First-principles data

[r²SCAN] monoclinic BaCa2LaMnFeNb2O12 [Cc]: maximal altermagnetic spin-splitting energy = 0.33 eV, average AM spin splitting = 0.079 eV, energy of the lowest non-altermagnetic order relative to the lowest altermagnetic order = 16.8 meV per magnetic atom
[r²SCAN+U] monoclinic Fe2VO5 [P21/c]: maximal altermagnetic spin-splitting energy = 0.14 eV, average AM spin splitting = 0.022 eV, energy of the lowest non-altermagnetic order relative to the lowest altermagnetic order = 15.5 meV per magnetic atom